[r²SCAN molecular dynamics] initially clean amorphous HfO2 in which O is replaced by 2 Cl, 0.8 per square nanometre, recoil ejection of Cl from the surface, kick along the outward normal to the Cl atom, which has 2 Cl-Hf bonds to the surface and lies 0.44 Å below the highest atom, 1.19 nm² cell at 0 K, one trajectory after a recoil of 7.342 eV (remark: the fragment may still share charge with the slab where its flight was stopped; a learned potential made the glass): outward normal displacement of Cl at t = 8.53 fs = 0.53 Å, outward normal displacement of Cl at t = 17.82 fs = 1.07 Å, outward normal displacement of Cl at t = 26.27 fs = 1.51 Å, outward normal displacement of Cl at t = 37.38 fs = 2.04 Å, outward normal displacement of Cl at t = 49.59 fs = 2.56 Å, outward normal displacement of Cl at t = 62.9 fs = 3.08 Å